DFT results

the reaction Ru(PhEt)(chd)* → Ru(cyclo[C(CHCH3)CHCHCHCHCH])(chd)* + H* on Ru(0001) precovered with 1.3 PhEt per nm², 1.59 nm² cell, PhEt: ethylbenzene, chd: 1,3-cyclohexadiene by harmonic transition-state theory on r2SCAN+rVV10//rev-vdW-DF2 (remark: the same calculation in rev-vdW-DF2 missed its lab check on clean surfaces' barriers; may be too fast, as any rise to the separated fragments isn't counted) -> log10 of the forward rate constant in s⁻¹ (200 °C) 10.7, log10 of the forward rate constant in s⁻¹ (300 °C) 11.2, log10 of the forward rate constant in s⁻¹ (400 °C) 11.5
loss of one F atom from adsorbed SiCl2F to the Ni/Si-terminated NiSi(111) surface, leaving SiCl2* and F* by harmonic transition-state theory on optB88-vdW//rev-vdW-DF2 (remark: the same calculation in rev-vdW-DF2 missed its lab check on barriers) -> log10 of the forward rate constant in s⁻¹ (200 °C) 5.1, log10 of the forward rate constant in s⁻¹ (300 °C) 6.5, log10 of the forward rate constant in s⁻¹ (400 °C) 7.4, log10 of the backward rate constant in s⁻¹ (300 °C, per site at unit coverages) 2.7
the reaction IrF3* → IrF2* + F* on Ir(111) by harmonic transition-state theory on r2SCAN+rVV10//rev-vdW-DF2 (remark: the same calculation in rev-vdW-DF2 missed its lab check on barriers) -> log10 of the forward rate constant in s⁻¹ (200 °C) 5.9, log10 of the forward rate constant in s⁻¹ (300 °C) 7.2, log10 of the forward rate constant in s⁻¹ (400 °C) 8.2, log10 of the backward rate constant in s⁻¹ (300 °C, per site at unit coverages) 9.8
reaction between the adsorbates Ti(N(CH3)2)2Cl2 and Al(CH3)3 that leaves Ti(N(CH3)2)2Cl and Al(CH3)3Cl bound to the aluminum-terminated (110) face of gamma-TiAl by harmonic transition-state theory on rev-vdW-DF2 (remark: this method missed its lab check on barriers; the saddle is only one stage's, and another may be higher; DFT didn't follow the whole path) -> log10 of the forward rate constant in s⁻¹ (200 °C, per site at unit coverages) 5.7, log10 of the forward rate constant in s⁻¹ (300 °C, per site at unit coverages) 7.2, log10 of the forward rate constant in s⁻¹ (400 °C, per site at unit coverages) 8.3, log10 of the backward rate constant in s⁻¹ (300 °C, per site at unit coverages) 9.2
step Al(acac)Cl2_ad → Al(acac)Cl_ad + Cl_ad on the Al/Ni-terminated NiAl(110) slab, acac: acetylacetonate by harmonic transition-state theory on RPBE//rev-vdW-DF2 (remark: the reactant is unbound in this method, so this means little) -> log10 of the forward rate constant in s⁻¹ (200 °C) 13.0, log10 of the forward rate constant in s⁻¹ (300 °C) 13.0, log10 of the forward rate constant in s⁻¹ (400 °C) 12.9
the reaction CH3CHC* → CH2CHC* + H* on Si-terminated hexagonal MoSi2(10-11) by harmonic transition-state theory on rev-vdW-DF2 (remark: this method missed its lab check on barriers; the surface itself rearranges) -> log10 of the forward rate constant in s⁻¹ (200 °C) -1.5, log10 of the forward rate constant in s⁻¹ (300 °C) 1.0, log10 of the forward rate constant in s⁻¹ (400 °C) 2.8, log10 of the backward rate constant in s⁻¹ (300 °C, per site at unit coverages) 1.8
the reaction cyclo[CCHCHCHCH]* → CHCHCHCCH* on Si-terminated NiSi2(111) by harmonic transition-state theory on RPBE//rev-vdW-DF2 -> log10 of the forward rate constant in s⁻¹ (200 °C) -7.4, log10 of the forward rate constant in s⁻¹ (300 °C) -3.7, log10 of the forward rate constant in s⁻¹ (400 °C) -1.2, log10 of the backward rate constant in s⁻¹ (300 °C) 3.4
elementary step TiI* + H* ⟶ Ti* + HI* on N/Ti-terminated TiN(100) by harmonic transition-state theory on r2SCAN+rVV10//rev-vdW-DF2 (remark: the same calculation in rev-vdW-DF2 missed its lab check on barriers; no saddle, and the path may rise further) -> log10 of the forward rate constant in s⁻¹ (200 °C, per site at unit coverages) -16.5, log10 of the forward rate constant in s⁻¹ (300 °C, per site at unit coverages) -11.2, log10 of the forward rate constant in s⁻¹ (400 °C, per site at unit coverages) -7.5
decomposition of adsorbed CHNH2 to adsorbed NH2 and adsorbed CH on the Mo(111) surface by harmonic transition-state theory on rev-vdW-DF2 (remark: this method missed its lab check on barriers) -> log10 of the forward rate constant in s⁻¹ (200 °C) 8.7, log10 of the forward rate constant in s⁻¹ (300 °C) 9.5, log10 of the forward rate constant in s⁻¹ (400 °C) 10.1, log10 of the backward rate constant in s⁻¹ (300 °C, per site at unit coverages) -2.7
the reaction CHCHCHC* → CHCHCC* + H* on Al-terminated Al3Ti(110) by harmonic transition-state theory on RPBE//rev-vdW-DF2 -> log10 of the forward rate constant in s⁻¹ (200 °C) 2.4, log10 of the forward rate constant in s⁻¹ (300 °C) 4.3, log10 of the forward rate constant in s⁻¹ (400 °C) 5.7, log10 of the backward rate constant in s⁻¹ (300 °C, per site at unit coverages) 10.1
step in which adsorbed CNC(CH3)NC and adsorbed O react to give adsorbed CNC(CH2)NC and adsorbed OH on Rh(111) by harmonic transition-state theory on optB88-vdW//rev-vdW-DF2 (remark: the same calculation in rev-vdW-DF2 missed its lab check on barriers) -> log10 of the forward rate constant in s⁻¹ (200 °C, per site at unit coverages) -3.2, log10 of the forward rate constant in s⁻¹ (300 °C, per site at unit coverages) -0.5, log10 of the forward rate constant in s⁻¹ (400 °C, per site at unit coverages) 1.4, log10 of the backward rate constant in s⁻¹ (300 °C, per site at unit coverages) 8.2
reaction acac* → CH3C(O)CHC(CH2)O* + H* on Al-terminated θ-CuAl2(001), acac: acetylacetonate by harmonic transition-state theory on RPBE//rev-vdW-DF2 (remark: the surface itself rearranges) -> log10 of the forward rate constant in s⁻¹ (200 °C) 1.3, log10 of the forward rate constant in s⁻¹ (300 °C) 3.3, log10 of the forward rate constant in s⁻¹ (400 °C) 4.6, log10 of the backward rate constant in s⁻¹ (300 °C, per site at unit coverages) 3.2
the reaction CNH2* → NH2* + C* on Ni-terminated δ-Ni2Si(100) (axes b < a < c) by harmonic transition-state theory on RPBE//rev-vdW-DF2 (remark: the surface itself rearranges) -> log10 of the forward rate constant in s⁻¹ (200 °C) -1.0, log10 of the forward rate constant in s⁻¹ (300 °C) 1.5, log10 of the forward rate constant in s⁻¹ (400 °C) 3.2, log10 of the backward rate constant in s⁻¹ (300 °C, per site at unit coverages) 0.9
conversion of Al(iPr2AMD)(C2H5)2* to Al(C2H5)2* and iPr2AMD* on CoAl(110) with both Al and Co in the terminating layer, iPr-amd: N,N'-diisopropylacetamidinate by harmonic transition-state theory on rev-vdW-DF2 (remark: this method missed its lab check on barriers) -> log10 of the forward rate constant in s⁻¹ (200 °C) 12.6, log10 of the forward rate constant in s⁻¹ (300 °C) 12.7, log10 of the forward rate constant in s⁻¹ (400 °C) 12.8, log10 of the backward rate constant in s⁻¹ (300 °C, per site at unit coverages) 8.7, log10 of the reaction probability per collision from the gas (300 °C) 0.0
dissociation of adsorbed SiHF into adsorbed SiF and an adsorbed H atom on Si-terminated IrSi(011) (axes b < a < c) by harmonic transition-state theory on optB88-vdW//rev-vdW-DF2 (remark: the same calculation in rev-vdW-DF2 missed its lab check on barriers) -> log10 of the forward rate constant in s⁻¹ (200 °C) 6.7, log10 of the forward rate constant in s⁻¹ (300 °C) 7.7, log10 of the forward rate constant in s⁻¹ (400 °C) 8.4, log10 of the backward rate constant in s⁻¹ (300 °C, per site at unit coverages) 8.9
(CH3)3CNH2_ads → (CH3)3CNH_ads + H_ads on aluminum-terminated Al3Ta(110) by harmonic transition-state theory on RPBE//rev-vdW-DF2 -> log10 of the forward rate constant in s⁻¹ (200 °C) 1.6, log10 of the forward rate constant in s⁻¹ (300 °C) 3.7, log10 of the forward rate constant in s⁻¹ (400 °C) 5.1, log10 of the backward rate constant in s⁻¹ (300 °C, per site at unit coverages) 2.9, log10 of the reaction probability per collision from the gas (300 °C) -10.4
dissociation of adsorbed SiBr3Cl into SiBr2Cl* and Br* on Si-terminated t-WSi2(112) (tetragonal) by harmonic transition-state theory on optB88-vdW//rev-vdW-DF2 (remark: the same calculation in rev-vdW-DF2 missed its lab check on barriers) -> log10 of the forward rate constant in s⁻¹ (200 °C) 9.0, log10 of the forward rate constant in s⁻¹ (300 °C) 9.6, log10 of the forward rate constant in s⁻¹ (400 °C) 10.0, log10 of the backward rate constant in s⁻¹ (300 °C, per site at unit coverages) -5.2, log10 of the reaction probability per collision from the gas (300 °C) -2.2
reaction Mo((CH3)3CN)2(N(CH3)2)2(NH3)* → Mo((CH3)3CN)2(N(CH3)2)(NH3)* + N(CH3)2* on Mo/N-terminated β-Mo2N(001) by harmonic transition-state theory on r2SCAN+rVV10//rev-vdW-DF2 (remark: the same calculation in rev-vdW-DF2 missed its lab check on barriers; the program warned about an electronic state) -> log10 of the forward rate constant in s⁻¹ (200 °C) 4.9, log10 of the forward rate constant in s⁻¹ (300 °C) 6.4, log10 of the forward rate constant in s⁻¹ (400 °C) 7.5, log10 of the backward rate constant in s⁻¹ (300 °C, per site at unit coverages) 1.4
the reaction AlClF* → AlCl* + F* on Al/Ir-terminated IrAl(110) by harmonic transition-state theory on rev-vdW-DF2 (remark: this method missed its lab check on barriers) -> log10 of the forward rate constant in s⁻¹ (200 °C) 2.3, log10 of the forward rate constant in s⁻¹ (300 °C) 4.2, log10 of the forward rate constant in s⁻¹ (400 °C) 5.5, log10 of the backward rate constant in s⁻¹ (300 °C, per site at unit coverages) 10.8
reaction iPr-amd* → CH3CH(CH2)NC(CH3)NCH(CH3)CH3* + H* on Co/Si-terminated CoSi(100), iPr-amd: N,N'-diisopropylacetamidinate by harmonic transition-state theory on r2SCAN+rVV10//rev-vdW-DF2 (remark: the same calculation in rev-vdW-DF2 missed its lab check on barriers; the slab's lower magnetic state isn't used) -> log10 of the forward rate constant in s⁻¹ (200 °C) 7.7, log10 of the forward rate constant in s⁻¹ (300 °C) 8.4, log10 of the forward rate constant in s⁻¹ (400 °C) 9.0, log10 of the backward rate constant in s⁻¹ (300 °C, per site at unit coverages) 7.8
reaction Ta(HF)N* → TaN* + HF* on N-terminated ε-TaN(10-11) by harmonic transition-state theory on optB88-vdW//rev-vdW-DF2 (remark: the same calculation in rev-vdW-DF2 missed its lab check on barriers; a reactant or product has no intact minimum) -> log10 of the forward rate constant in s⁻¹ (200 °C) 9.4, log10 of the forward rate constant in s⁻¹ (300 °C) 10.1, log10 of the forward rate constant in s⁻¹ (400 °C) 10.6
the reaction Al(CH3CH(CH2)CH3)2(CH2CHCH2)* → Al(CH3CH(CH2)CH3)(CH2CHCH2)* + CH3CH(CH2)CH3* on Al/Rh-terminated RhAl(110) by harmonic transition-state theory on rev-vdW-DF2 (remark: this method missed its lab check on barriers; a bond is so stretched that an adsorbate may be little more than its pieces; no saddle was found on the path) -> log10 of the forward rate constant in s⁻¹ (200 °C) 11.1, log10 of the forward rate constant in s⁻¹ (300 °C) 11.6, log10 of the forward rate constant in s⁻¹ (400 °C) 11.9
CH3CH* → CH3* + CH* step on Si-terminated RhSi(011), MnP prototype, with b < a < c by harmonic transition-state theory on r2SCAN+rVV10//rev-vdW-DF2 (remark: the same calculation in rev-vdW-DF2 missed its lab check on barriers) -> log10 of the forward rate constant in s⁻¹ (200 °C) -7.8, log10 of the forward rate constant in s⁻¹ (300 °C) -4.1, log10 of the forward rate constant in s⁻¹ (400 °C) -1.5, log10 of the backward rate constant in s⁻¹ (300 °C, per site at unit coverages) -3.5
CH3NH_ads → CH2NH_ads + H_ads on silicon-terminated CoSi2(111) by harmonic transition-state theory on RPBE//rev-vdW-DF2 -> log10 of the forward rate constant in s⁻¹ (200 °C) -0.3, log10 of the forward rate constant in s⁻¹ (300 °C) 2.0, log10 of the forward rate constant in s⁻¹ (400 °C) 3.7, log10 of the backward rate constant in s⁻¹ (300 °C, per site at unit coverages) 6.1